First-principles data

crystal & case & functional & remark & elastic stiffness constant C44 [GPa] & elastic stiffness constant C55 [GPa] & elastic stiffness constant C66 [GPa] \\
\hline
La/Ta co-substituted Pca2₁ HfO2 (La on 6.25% of cation sites, Ta on 6.25% of cation sites) & (001)-oriented film, ε = -2% (biaxial), one Hf28La2Ta2O64 special quasirandom structure, monodomain, x1 along the long cell axis, x3 along P referenced to fluorite & r2SCAN+rVV10 & not checked against measurements & 96 & 101 & 148 \\
non-centrosymmetric orthorhombic HfO2 (Pca2_1) with a cation-site Y fraction of 12.5%, a compensating O-site vacancy fraction of 3.12% and the dopants filling neighbouring cation sheets one at a time perpendicular to the a direction & fully relaxed (zero stress), Hf28Y4O62 supercell, single ferroelectric domain, Voigt axes 1 ∥ long lattice vector and 3 ∥ P counted from fluorite & r2SCAN+rVV10 & not checked against measurements & 77 & 74 & 102 \\
polar Pca2₁ phase of Hf0.5Zr0.5O2 with 12.5 cat.% Ti & 0 GPa, Hf14Zr14Ti4O64 quasirandom supercell, single configuration, single domain, 1-axis on the long axis, 3-axis on the polarization vector as defined from cubic fluorite & DFT (r2SCAN) & not checked against measurements & 83 & 66 & 113 \\
polar orthorhombic (Pca21) ZrO2 with Sr on 6.25% of the cation sites and compensating vacancies on 3.12% of the O sites, with the dopants filling adjacent cation planes in turn, normal to the polar phase's b axis & stress-free, Zr30Sr2O62 cell, single domain, axis 1 the long one and 3 along the polarization as counted from fluorite & DFT-LDA & not checked against measurements & 81 & 73 & 103 \\
dysprosium-doped ZrO2 in the polar Pca2_1 phase, Dy on 18.8% of cation sites with compensating V_O on 4.69% of O sites & 0 GPa, Zr26Dy6O61 quasirandom supercell, single configuration, single domain, 1-axis on the long axis, 3-axis on the polarization vector as defined from cubic fluorite & hybrid DFT (HSE06) & not checked against measurements; the polar phase is strongly distorted; a more distorted form of the stress-free polar phase is lower & 66 & 53 & 74 \\
polar Pca2₁ phase of Hf0.5Zr0.5O2 with 6.25 cat.% Ti & (111)-oriented film, ε = -2% (biaxial), one Hf15Zr15Ti2O64 special quasirandom structure, monodomain, x1 along the long cell axis, x3 along P referenced to fluorite & DFT (r2SCAN) & not checked against measurements & 91 & 94 & 135 \\
lanthanum-doped HfO2 in the polar Pca2_1 phase, La on 6.25% of cation sites with compensating V_O on 1.56% of O sites & (111)-oriented film, ε = 0% (biaxial), one Hf30La2O63 special quasirandom structure, monodomain, x1 along the long cell axis, x3 along P referenced to fluorite & DFT (PBEsol) & not checked against measurements & 85 & 79 & 113 \\
lanthanum-doped Hf0.75Zr0.25O2 in the polar Pca2_1 phase, La on 12.5% of cation sites with compensating V_O on 3.12% of O sites & 0 GPa, Hf21Zr7La4O62 quasirandom supercell, single configuration, single domain, 1-axis on the long axis, 3-axis on the polarization vector as defined from cubic fluorite & DFT (r2SCAN) & not checked against measurements & 55 & 52 & 80 \\
polar orthorhombic (Pca21) ZrO2 with Er on 6.25% of the cation sites and compensating vacancies on 1.56% of the O sites & (001) film at 0% biaxial strain, one quasi-random Zr30Er2O63 cell, single domain, axis 1 the long one and 3 along the polarization as counted from fluorite & DFT-LDA & not checked against measurements & 80 & 81 & 115 \\
polar Pca2₁ Hf0.5Zr0.5O2 with anion-site N at 3.12% and charge-compensating O vacancies at 1.56% of the O sites & (001)-oriented film, ε = 0% (biaxial), one Hf16Zr16O61N2 special quasirandom structure, monodomain, x1 along the long cell axis, x3 along P referenced to fluorite & DFT (PBEsol) & not checked against measurements & 81 & 84 & 117 \\
polar Pca2₁ phase of ZrO2 with 18.8 cat.% Sn & 0 GPa, Zr26Sn6O64 quasirandom supercell, single configuration, single domain, 1-axis on the long axis, 3-axis on the polarization vector as defined from cubic fluorite & r2SCAN+rVV10 & not checked against measurements & 83 & 62 & 111 \\
polar orthorhombic (Pca21) ZrO2 with Nb on 3.12% of the cation sites and N on 1.56% of the anion sites & stress-free, one quasi-random Zr31NbO63N cell, single domain, axis 1 the long one and 3 along the polarization as counted from fluorite & DFT (r2SCAN) & not checked against measurements & 86 & 83 & 119 \\
orthorhombic Pca2₁ Hf0.25Zr0.75O2 & 0 GPa, Zr24Hf8O64 quasirandom supercell, single configuration, single domain, 1-axis on the long axis, 3-axis on the polarization vector as defined from cubic fluorite & DFT-LDA & not checked against measurements & 89 & 96 & 135 \\
polar o-phase HfO2 (Pca2_1) doped with Al on 6.25% of cation sites, with 1.56% of the O sites vacant for charge compensation and a further 3.12% vacant uncompensated & 0 GPa, Hf30Al2O61 quasirandom supercell, single configuration, single domain, 1-axis on the long axis, 3-axis on the polarization vector as defined from cubic fluorite & DFT (PBEsol) & not checked against measurements & 79 & 74 & 112 \\
indium-doped ZrO2 in the polar Pca2_1 phase, In on 6.25% of cation sites with compensating V_O on 1.56% of O sites & (111)-oriented film, ε = -2% (biaxial), one Zr30In2O63 special quasirandom structure, monodomain, x1 along the long cell axis, x3 along P referenced to fluorite & DFT (r2SCAN) & not checked against measurements & 81 & 81 & 111 \\
orthorhombic Pca2₁ HfO2 & (001) film, 0% biaxial strain, single domain, axis 1 = long axis, axis 3 ∥ P (fluorite reference) & DFT (PBEsol) & not checked against measurements & 92 & 93 & 135 \\
Mo-substituted orthorhombic Pca2_1 HfO2 (Mo on 12.5% of cation sites) compensated by vacancies on 6.25% of cation sites & 0 GPa, Hf26Mo4O64 quasirandom supercell, single configuration, single domain, 1-axis on the long axis, 3-axis on the polarization vector as defined from cubic fluorite & hybrid DFT (HSE06) & not checked against measurements & 71 & 38 & 74 \\
gadolinium-doped Hf0.5Zr0.5O2 in the polar Pca2_1 phase, Gd on 6.25% of cation sites with compensating V_O on 1.56% of O sites & (111)-oriented film, ε = 0% (biaxial), one Hf15Zr15Gd2O63 special quasirandom structure, monodomain, x1 along the long cell axis, x3 along P referenced to fluorite & DFT (PBEsol) & not checked against measurements & 80 & 76 & 111 \\
magnesium-doped ZrO2 in the polar Pca2_1 phase, Mg on 6.25% of cation sites with compensating V_O on 3.12% of O sites & (001)-oriented film, ε = 0% (biaxial), one Zr30Mg2O62 special quasirandom structure, monodomain, x1 along the long cell axis, x3 along P referenced to fluorite & DFT (PBEsol) & not checked against measurements & 56 & 61 & 85 \\
W-substituted orthorhombic Pca2_1 Hf0.5Zr0.5O2 (W on 12.5% of cation sites) compensated by vacancies on 6.25% of cation sites & 0 GPa, Zr14Hf12W4O64 quasirandom supercell, single configuration, single domain, 1-axis on the long axis, 3-axis on the polarization vector as defined from cubic fluorite & DFT-LDA & not checked against measurements & 62 & 16 & 88 \\
yttrium-doped ZrO2 in the polar Pca2_1 phase, Y on 6.25% of cation sites with compensating V_O on 1.56% of O sites & (001)-oriented film, ε = -3% (biaxial), one Zr30Y2O63 special quasirandom structure, monodomain, x1 along the long cell axis, x3 along P referenced to fluorite & DFT (r2SCAN) & not checked against measurements & 85 & 87 & 132 \\
Y/Ta co-substituted Pca2₁ Hf0.5Zr0.5O2 (Y on 6.25% of cation sites, Ta on 6.25% of cation sites) & (001)-oriented film, ε = +2% (biaxial), one Hf14Zr14Y2Ta2O64 special quasirandom structure, monodomain, x1 along the long cell axis, x3 along P referenced to fluorite & DFT (r2SCAN) & not checked against measurements & 81 & 52 & 93 \\
magnesium-doped HfO2 in the polar Pca2_1 phase, Mg on 3.12% of cation sites with compensating V_O on 1.56% of O sites & 0 GPa, Hf31MgO63 quasirandom supercell, single configuration, single domain, 1-axis on the long axis, 3-axis on the polarization vector as defined from cubic fluorite & hybrid DFT (HSE06) & not checked against measurements & 92 & 82 & 124 \\
scandium-doped Hf0.5Zr0.5O2 in the polar Pca2_1 phase, Sc on 6.25% of cation sites with compensating V_O on 1.56% of O sites & (111)-oriented film, ε = +3% (biaxial), one Hf15Zr15Sc2O63 special quasirandom structure, monodomain, x1 along the long cell axis, x3 along P referenced to fluorite & DFT (r2SCAN) & not checked against measurements & 68 & 10 & 72 \\